Computed values

Compound; System; Functional; O–H bond length [Å]; O–C bond length [Å]
gaseous propionic acid (EtCOOH); O atom (bonded to H and C), isolated molecule; r2SCAN+rVV10; 0.97; 1.36